| Crystal | Symmetry | System | Theory | Remark | Result |
|---|---|---|---|---|---|
| W$_{2}$NbCN$_{2}$ | Imm2, orthorhombic | on the lattice of Ta2NbCN2 | HSE06 | - | density of electronic states g(E) within roughly 0.4 eV on either side of the Fermi level 0.258 states/eV per atom |
| Ag6BiSb | Pmm2 | - | LDA | - | density of electronic states g(E) within roughly 0.4 eV on either side of the Fermi level 0.275 states/eV per atom; mixing enthalpy with respect to Pmmn Ag$_{3}$Sb and Pmmn Ag$_{3}$Bi 5.590 meV per atom |
| ZrTi | P-6m2, hexagonal | 1 + 1 superlattice | HSE12 | - | density of electronic states g(E) within roughly 0.4 eV on either side of the Fermi level 0.588 states/eV per atom |
| TaMo$_{2}$Pt | Ama2, orthorhombic | - | PBEsol | - | density of electronic states g(E) within roughly 0.4 eV on either side of the Fermi level 1.023 states/eV per atom; G$_{VRH}$ 105.8 GPa; Young's modulus E in the Hill approximation 280.8 GPa; maximum zone-centre phonon frequency ω$_{max}$ of the modelled cell 285.2 cm⁻¹; Voigt-Reuss-Hill Poisson ratio ν$_{VRH}$ 0.327; v$_{L}$ (polycrystal) 5.248 km/s |
| Pt$_{2}$NiPdSi$_{2}$ | P-4m2, tetragonal | - | HSEsol+SOC | - | density of electronic states g(E) within roughly 0.4 eV on either side of the Fermi level 0.092 states/eV per atom; mixing enthalpy with respect to P4/nmm PtNiSi and P4/nmm PtPdSi 17.92 meV per atom |
| MnRh$_{2}$Sn | I4/mmm, tetragonal | - | PBEsol+SOC | - | density of electronic states g(E) within roughly 0.4 eV on either side of the Fermi level 0.350 states/eV per atom; max. atomic spin moment m$_{s}$ 3.731 μB; magnitude of the largest atomic orbital magnetic moment 0.027 μB |
| Mg$_{3}$CdGe$_{8}$ | R-3m, rhombohedral | - | PBEsol | - | density of electronic states g(E) within roughly 0.4 eV on either side of the Fermi level 0.267 states/eV per atom |
| MoNb2CN2 | Amm2 | - | LDA | - | density of electronic states g(E) within roughly 0.4 eV on either side of the Fermi level 0.224 states/eV per atom |
| Ni3Pb | I4/mmm | - | AM05 | - | density of electronic states g(E) within roughly 0.4 eV on either side of the Fermi level 0.948 states/eV per atom |
| TiZn$_{2}$Ir | P4/mmm, tetragonal | - | PBEsol | - | density of electronic states g(E) within roughly 0.4 eV on either side of the Fermi level 0.589 states/eV per atom; maximum zone-centre phonon frequency ω$_{max}$ of the modelled cell 302.5 cm⁻¹ |
| ScZrRuCo | P4mm | - | r²SCAN+rVV10 | - | density of electronic states g(E) within roughly 0.4 eV on either side of the Fermi level 0.443 states/eV per atom |
| Zr$_{2}$Pd$_{4}$HgAu | Cmmm, orthorhombic | - | r²SCAN | - | density of electronic states g(E) within roughly 0.4 eV on either side of the Fermi level 0.423 states/eV per atom; maximum zone-centre phonon frequency ω$_{max}$ of the modelled cell 207.9 cm⁻¹; mixing enthalpy with respect to I4/mmm ZrPd$_{2}$Au and I4/mmm ZrPd$_{2}$Hg -0.192 meV per atom |
| Pt$_{2}$Fe$_{5}$Pd | I4/mmm, tetragonal | - | TPSS | - | density of electronic states g(E) within roughly 0.4 eV on either side of the Fermi level 0.908 states/eV per atom; spin polarization near E$_{F}$ -58.17 %; max. atomic spin moment m$_{s}$ 2.839 μB |
| CoGe2 | Cmce | +3% biaxial strain in the (100) plane | r²SCAN | - | density of electronic states g(E) within roughly 0.4 eV on either side of the Fermi level 0.446 states/eV per atom; E(ε) − E(0) 20.54 meV per atom; mean in-plane stress σ$_{∥}$ (positive = tensile) 7.260 GPa |
| Ti$_{2}$MoRu$_{9}$ | P-3m1, trigonal | - | SCAN | - | density of electronic states g(E) within roughly 0.4 eV on either side of the Fermi level 1.110 states/eV per atom |
| Ir$_{2}$CoNiGe$_{8}$ | I4/mmm, tetragonal | - | HSE12s | - | density of electronic states g(E) within roughly 0.4 eV on either side of the Fermi level 0.235 states/eV per atom; maximum zone-centre phonon frequency ω$_{max}$ of the modelled cell 251.7 cm⁻¹ |
| TiMo3S4Te4 | P3m1 | - | r²SCAN | - | density of electronic states g(E) within roughly 0.4 eV on either side of the Fermi level 0.321 states/eV per atom |
| HfTaPt10 | C2/m | -3% biaxial strain in the (001) plane | MS1 | - | density of electronic states g(E) within roughly 0.4 eV on either side of the Fermi level 0.726 states/eV per atom |
| ZrAuIn | P-6m2, hexagonal | - | HSE06 | doubtful: the cell's symmetry or starting geometry may have kept it from a lower structure | density of electronic states g(E) within roughly 0.4 eV on either side of the Fermi level 0.474 states/eV per atom; maximum zone-centre phonon frequency ω$_{max}$ of the modelled cell 198.6 cm⁻¹ |
| Y$_{2}$ScPt$_{6}$Pd$_{3}$ | C2/m, monoclinic | -1.5% biaxial strain in the (010) plane | r²SCAN | - | density of electronic states g(E) within roughly 0.4 eV on either side of the Fermi level 0.641 states/eV per atom; E(ε) − E(0) 7.299 meV per atom; mean in-plane stress σ$_{∥}$ (positive = tensile) -4.747 GPa |
| Y$_{4}$AsBi$_{2}$Sb | Cmmm, orthorhombic | - | LDA | - | density of electronic states g(E) within roughly 0.4 eV on either side of the Fermi level 0.167 states/eV per atom; mixing enthalpy with respect to Cmmm Y$_{4}$AsSb$_{3}$ and Cmmm Y$_{4}$AsBi$_{3}$ 10.64 meV per atom |
| Ni$_{2}$BiPTe$_{2}$ | Pm, monoclinic | - | r²SCAN+rVV10 | - | density of electronic states g(E) within roughly 0.4 eV on either side of the Fermi level 0.440 states/eV per atom; maximum zone-centre phonon frequency ω$_{max}$ of the modelled cell 312.7 cm⁻¹; mixing enthalpy with respect to P3m1 NiPTe and P3m1 NiBiTe 7.160 meV per atom |
| PdAlSn | F-43m, cubic | - | optB88-vdW | - | density of electronic states g(E) within roughly 0.4 eV on either side of the Fermi level 0.335 states/eV per atom |
| La$_{6}$As$_{2}$SbBi$_{3}$ | C2/m, monoclinic | at 6 GPa | LDA | - | density of electronic states g(E) within roughly 0.4 eV on either side of the Fermi level 0.239 states/eV per atom |
| Ti$_{6}$CuRu$_{2}$Zn$_{3}$ | Cmmm, orthorhombic | - | HSEsol | - | density of electronic states g(E) within roughly 0.4 eV on either side of the Fermi level 0.490 states/eV per atom; maximum zone-centre phonon frequency ω$_{max}$ of the modelled cell 304.8 cm⁻¹ |
| Rh$_{5}$Co | P4/mmm, tetragonal | at 6 GPa | PBEsol | - | density of electronic states g(E) within roughly 0.4 eV on either side of the Fermi level 1.341 states/eV per atom; maximum zone-centre phonon frequency ω$_{max}$ of the modelled cell 269.4 cm⁻¹; max. atomic spin moment m$_{s}$ 1.476 μB |
| Ca$_{2}$Co$_{2}$CSi | C2/m, monoclinic | - | PBEsol | - | density of electronic states g(E) within roughly 0.4 eV on either side of the Fermi level 0.411 states/eV per atom |
| ordered Pd2In0.5Ga0.5Al2 | C2/m | - | optPBE-vdW | - | density of electronic states g(E) within roughly 0.4 eV on either side of the Fermi level 0.276 states/eV per atom; mixing enthalpy with respect to P-3m1 Pd$_{2}$GaAl$_{2}$ and P-3m1 Pd$_{2}$InAl$_{2}$ 3.219 meV per atom |
| Ba$_{2}$NiPt$_{2}$ | P-3m1, trigonal | - | PBEsol | - | density of electronic states g(E) within roughly 0.4 eV on either side of the Fermi level 0.896 states/eV per atom; G$_{VRH}$ 12.70 GPa; Young's modulus E in the Hill approximation 32.83 GPa; elastic stiffness constant C$_{11}$ 99.84 GPa; elastic stiffness constant C$_{12}$ 25.89 GPa; elastic stiffness constant C$_{13}$ 3.78 GPa |
| BaCaSnBi | Pmmm, orthorhombic | - | LDA | - | density of electronic states g(E) within roughly 0.4 eV on either side of the Fermi level 0.548 states/eV per atom |
| TiMoS$_{4}$ | Pm, monoclinic | - | M11-L | - | density of electronic states g(E) within roughly 0.4 eV on either side of the Fermi level 0.561 states/eV per atom |
| CaTaO3 | Imma | - | r²SCAN+rVV10 | - | density of electronic states g(E) within roughly 0.4 eV on either side of the Fermi level 0.320 states/eV per atom |